We ran r²SCAN+rVV10 on the reaction O-SiH2I* + NH3 → O-SiH2(NH2)* + HI (co-reactant's ligand exchange; following O-H* + SiH2I2 → O-SiH2I* + HI; the grafted Si is bonded to one O of the surface) on α-cristobalite SiO₂(101) with single silanols (one OH per surface Si) at 4.9 per nm² (1.63 nm² cell) (remark: the saddle covers only part of the step) and found that its lower bound on the transition state's imaginary frequency is 69 cm-1.

When the etch step (*Si)SiH3 → *SiH + SiH2(g) (SiH2 leaving; once the site has reacted with 2 H2) on Si(100)-(2×1), with one H on each dimer atom (1.18 nm² cell) is calculated with r²SCAN+rVV10 (remark: the saddle covers only part of the step; so low a frequency is only rough), the lower bound on the transition state's imaginary frequency is 149 cm-1.